tetra-auricupride (CuAu), Sb-on-Cu substitution, 1/16 substitution; DFT (r2SCAN); length of lattice vector a 2.893 angstrom; c lattice constant 3.575 angstrom; average of the 12 shortest interatomic distances from the doping site 2.861 angstrom; change in average atomic volume 2.998 %
intermetallic MnFeIrAl in R3m; DFT-PBEsol (remark: doubtful); length of lattice vector a 4.115 angstrom; c lattice constant 10.10 angstrom
intermetallic MgScCu<sub>2</sub> in Fm-3m; DFT (r2SCAN); length of lattice vector a 6.348 angstrom
Mg3ZnSn2O8 in Imm2; DFT (r2SCAN); length of lattice vector a 6.027 angstrom; lattice parameter b 6.218 angstrom; c lattice constant 8.592 angstrom